{"formula": "bare m-HfO₂(-111) surface", "case": "Cl atom (bonded to Al) of intact adsorbed AlCl3, coverage = 0.76/nm2", "xc": "HSE06 ΔSCF on r2SCAN+rVV10 geometries", "remark": "its lab check passed, but had no case like this", "Cl 2p3/2 core ionization energy (relative to the vacuum level of the surface with no adsorbate, calibrated using one experimental peak) [eV]": 204.19}
{"formula": "Si(111) surface with each outermost Si atom capped by one H atom", "case": "Cl atom (bonded to Si of the surface) of reacted SOCl2 (split into ClOS (on Si) and Cl (on Si)), coverage = 0.87/nm2", "xc": "PBEsol ΔSCF on r2SCAN+rVV10 geometries", "remark": "its lab check passed, but had no case like this; other products may be lower", "Cl 2p3/2 core ionization energy (relative to the vacuum level of the surface with no adsorbate, calibrated using one experimental peak) [eV]": 204.00}
{"formula": "AlN(0001) with its top Al layer fully capped by OH and H₂O in a 3:1 ratio", "case": "Cl atom (bonded to Si; accepting 2 H bonds from O; one of 2 alike) of intact adsorbed SiCl4, coverage = 1.00/nm2", "xc": "HSE06 ΔSCF on r2SCAN+rVV10 geometries", "remark": "its lab check passed, but had no case like this; the slab has an unscreened polarization field; the surface is metastable, as it has a lower form; partly dissociated, with a bond stretched by over 18%; the slab's own field lowers the top's lines by roughly 0.55 eV against the substrate's; a bond of the surface opens", "Cl 2p3/2 core ionization energy (relative to the vacuum level of the surface with no adsorbate, calibrated using one experimental peak) [eV]": 203.28}
{"formula": "bare Pt(111) surface", "case": "Cl atom (in Cl4Ta; bonded to Ta, and to Pt of the surface; one of 2 alike) of the adsorbed product of the step TaCl5 → TaCl4* + Cl*, coverage = 0.94/nm2", "xc": "PBEsol ΔSCF on r2SCAN+rVV10 geometries", "remark": "its lab check passed, but had no case like this; the program warned about the relaxation's electronic state; the product may have lower forms", "EB(Cl 2p3/2) (EF = 0, calibrated to one experimental line) [eV]": 198.03}
{"formula": "bare Ta(110) surface", "case": "Cl atom (bonded to Si, and to 3 Ta of the surface) of intact adsorbed SiMe3Cl, coverage = 0.81/nm2", "xc": "r2SCAN ΔSCF on r2SCAN+rVV10 geometries", "remark": "its lab check passed, but had no case like this; at best metastable, as a reacted form is lower", "EB(Cl 2p3/2) (EF = 0, calibrated to one experimental line) [eV]": 200.96}
{"formula": "distorted cubic TaN(100) without adsorbates", "case": "Cl atom (bonded to Mo, and to Ta of the surface; Cl-Mo 2.52 Å, Cl-surface Ta 2.46 Å; one of 2 alike) of intact adsorbed MoCl5, coverage = 0.65/nm2", "xc": "PBEsol ΔSCF on r2SCAN+rVV10 geometries", "remark": "its lab check passed, but had no case like this; the thin slab distorts; the surface is metastable, as it has a lower form; may be in another magnetic state; the slab is probably too thin, so it may be 0.4 eV off", "EB(Cl 2p3/2) (EF = 0, calibrated to one experimental line) [eV]": 199.08}
{"formula": "bare m-ZrO₂(-111) surface", "case": "Cl atom (in Cl3Ti; bonded to Ti, and to Zr of the surface) of the adsorbed product of the step TiCl3* → TiCl2* + Cl* (earlier: TiCl4 dissociates at its bond to Cl), coverage = 0.75/nm2", "xc": "HSE06 ΔSCF on r2SCAN+rVV10 geometries", "remark": "its lab check passed, but had no case like this; the product may have lower forms", "Cl 2p3/2 core ionization energy (relative to the vacuum level of the surface with no adsorbate, calibrated using one experimental peak) [eV]": 204.44}
{"formula": "bare Pd(111) surface", "case": "Cl atom (in Cl3Ti; bonded to Ti, and to Pd of the surface; one of 3 alike) of the adsorbed product of the step TiCl4 → TiCl3* + Cl*, coverage = 0.95/nm2", "xc": "PBEsol ΔSCF on r2SCAN+rVV10 geometries", "remark": "its lab check passed, but had no case like this; the product may have lower forms", "EB(Cl 2p3/2) (EF = 0, calibrated to one experimental line) [eV]": 198.17}
{"formula": "bare Co(0001)", "case": "Cl atom (bonded to 3 Co of the surface) of the adsorbed product of the step SiCl4 → SiCl3* + Cl*, coverage 1.19 per nm²", "xc": "r2SCAN ΔSCF on r2SCAN+rVV10 geometries", "remark": "its lab check passed, but had no case like this; the product may have lower forms", "EB(Cl 2p3/2) (EF = 0, calibrated to one experimental line) [eV]": 198.60}
{"formula": "clean NiSi(010) (Pnma setting, b the shortest axis)", "case": "Cl atom (bonded to W, and to Ni of the surface; one of 2 alike) of intact adsorbed WCl5, coverage = 0.89/nm2", "xc": "r2SCAN ΔSCF on r2SCAN+rVV10 geometries", "remark": "its lab check passed, but had no case like this; the thin slab distorts; the surface is metastable, as it has a lower form; at best metastable, as a reacted form is lower", "EB(Cl 2p3/2) (EF = 0, calibrated to one experimental line) [eV]": 198.17}
{"formula": "amorphous SiO₂ with 4.1 OH groups/nm²", "case": "Cl atom (in Cl4W; bonded to W; one of 4 alike) of the adsorbed product of the step O-H* + O-WCl5* → (O)2WCl4* + HCl (earlier: WCl6 binds at O-H and loses Cl as HCl), coverage = 0.69/nm2", "xc": "r2SCAN ΔSCF on r2SCAN+rVV10 geometries", "remark": "its lab check passed, but had no case like this; one small patch, and a learned potential made the glass; the surface is metastable, as it has a lower form; the product may have lower forms; less sure, as electrons probably drifted into a level that the hole pulls down", "Cl 2p3/2 core ionization energy (relative to the vacuum level of the surface with no adsorbate, calibrated using one experimental peak) [eV]": 204.68}
{"formula": "p(2×1)-O/W(110) (0.5 ML, threefold hollow)", "case": "Cl atom (in Cl3Hf; bonded to Hf) of the adsorbed product of the step HfCl4 → HfCl3* + Cl*, coverage = 0.88/nm2", "xc": "RPBE ΔSCF on r2SCAN+rVV10 geometries", "remark": "its lab check passed, but had no case like this; the product may have lower forms", "EB(Cl 2p3/2) (EF = 0, calibrated to one experimental line) [eV]": 199.11}
{"formula": "bare TiN(100)", "case": "Cl atom (bonded to Ti of the surface) of reacted SiH3Cl (split into SiH3 (on N and Ti) and Cl (on Ti)), coverage 0.86 per nm²", "xc": "r2SCAN ΔSCF on r2SCAN+rVV10 geometries", "remark": "its lab check passed, but had no case like this; other products may be lower", "EB(Cl 2p3/2) (EF = 0, calibrated to one experimental line) [eV]": 198.75}
{"formula": "hydroxylated wz-ZnO(0001) (5.6 μ-OH nm⁻²)", "case": "Cl atom (bonded to Zn of the surface; accepting an H bond from O) of reacted SiHCl3 (split into Cl2HSi (on O) and Cl (on Zn)), coverage = 0.92/nm2", "xc": "HSE06 ΔSCF on r2SCAN+rVV10 geometries", "remark": "its lab check passed, but had no case like this; the slab has an unscreened polarization field; the slab's own field lowers the top's lines by roughly 0.2 eV against the substrate's; other products may be lower", "Cl 2p3/2 core ionization energy (relative to the vacuum level of the surface with no adsorbate, calibrated using one experimental peak) [eV]": 201.21}
{"formula": "amorphous InGaZnO₄ with 6.9 OH groups/nm²", "case": "Cl atom (in BClHO; bonded to B; accepting an H bond from O) of the adsorbed product of the step O-BCl2* + H2O → O-BCl(OH)* + HCl (earlier: BCl3 binds at O-H and loses Cl as HCl), coverage = 0.86/nm2", "xc": "HSE06 ΔSCF on r2SCAN+rVV10 geometries", "remark": "its lab check passed, but had no case like this; one small patch, and a learned potential made the glass; the surface is metastable, as it has a lower form; the product may have lower forms", "Cl 2p3/2 core ionization energy (relative to the vacuum level of the surface with no adsorbate, calibrated using one experimental peak) [eV]": 204.35}